TiWTe8 in P422 was studied in MACE-MPA-0 (machine-learned potential), where its lowest optical-branch frequency at the BZ center (negative for an imaginary mode) equals -47.36 cm^-1. In2AlPSb2 in I-4m2 was studied in DFT-PBEsol, where its lowest optical-branch frequency at the BZ center (negative for an imaginary mode) equals 46.17 cm^-1. Within DFT-PBEsol, ordered Sc0.5Al0.5N in R-3m (under uniaxial strain of +3% in the [11-20] direction) is found to have a lowest optical-branch frequency at the BZ center (negative for an imaginary mode) of 196.5 cm^-1. Within PBE+D3(BJ), ZrTe2 in P-3m1 (+1% biaxial strain in the (0001) plane) is found to have a lowest optical-branch frequency at the BZ center (negative for an imaginary mode) of 101.5 cm^-1. Within optB88-vdW, Ag3AuCl4 in P-43m is found to have a lowest optical-branch frequency at the BZ center (negative for an imaginary mode) of -34.13 cm^-1. pyrochroite H2MnO2 in P-3m1 was studied in rev-vdW-DF2 (remark: not the ground state), where its lowest optical-branch frequency at the BZ center (negative for an imaginary mode) equals 219.8 cm^-1. Al4NPAs2 in Cm was studied in GFN1-xTB (tight binding), where its lowest optical-branch frequency at the BZ center (negative for an imaginary mode) equals 46.38 cm^-1. InB3P2Sb2 in Pm was studied in MACE-MPA-0 (machine-learned potential), where its lowest optical-branch frequency at the BZ center (negative for an imaginary mode) equals 51.30 cm^-1.